Simulation summary

orthorhombic LaCoGe2 [Cmcm] was studied in r²SCAN, where its volume equals 19.4 Å^3/atom. Within HSE06, hexagonal perovskite-related Ba7Nb4MoO20 is found to have a calculated minimum vertical gap between the valence and conduction bands of 3.58 eV, a calculated band gap with SOC of 3.56 eV, a crystal density of 5.89 g/cm³ and a formation energy with respect to competing phases of 43 meV per atom. orthorhombic strontium monosilicide [Pnma] was studied in r²SCAN, where its average formation energy E_f for a vacancy set equals 1.43 eV. monoclinic Sc2Ta2C3 [C2/m] was studied in r²SCAN, where its elastic shear modulus equals 132 GPa and its modulus of elasticity in tension equals 316 GPa. Within r²SCAN, the (01-12) face of trigonal Fe2Co3Si [P-3m1] is found to have a specific surface energy of 2.41 J/m^2. The (041) face of orthorhombic Sc3Te [Cmcm] was studied in PBEsol, where its specific surface energy equals 1.16 J/m^2. The (201) surface of Ta5W [C2/m] was studied in r²SCAN, where its specific surface energy equals 2.84 J/m^2. tetragonal lanthanum orthovanadate was studied in derived from HSE06, and from the study of self-trapping (r²SCAN, with the carrier's self-interaction removed), with any spin-orbit correction, where its calculated band gap (including any spin-orbit correction) minus the self-trapped electron level depth equals 3.21 eV.